Simulation summary

When an ultrathin sheet of TaSe<sub>2</sub> [#64] (layer number N = 1) is calculated with HSE06+D3(BJ), the DOS within ~0.2 eV of E<sub>F</sub> is 0.686 states/eV per atom.